Computed values

half-Heusler lithium zinc arsenide (F-43m), [110] axis strained uniaxially by +2%
functional: DFT-PBEsol
calculated Eg (direct): 0.580 eV
experiment: unstrained LiZnAs (F-43m): band gap 1.5 eV (direct)

zinc monoselenide (P3m1), +2% (0001) biaxial strain
functional: TASK
calculated Eg (direct): 2.700 eV
experiment: unstrained ZnSe (zincblende, F-43m): band gap 2.82 eV (0 K)

BaZnBiH (P3m1)
functional: DD-RSH-CAM
calculated Eg (direct): 0.998 eV

BaAgP (P-6m2), [0001] axis strained uniaxially by -1.5%
functional: M06
calculated Eg (direct): 2.079 eV

RbLuTe2 (R-3m), fixed CsLuTe2 cell
functional: hybrid DFT (HSE06)
calculated Eg (direct): 2.512 eV

LiMgSeCl (R3m)
functional: DD-PBE0
calculated Eg (direct): 5.045 eV

HgInI (F-43m)
functional: B1WC
calculated Eg (direct): 2.555 eV

ZnCN2 (I-42d)
functional: DD-RSH-CAM
calculated Eg (direct): 6.686 eV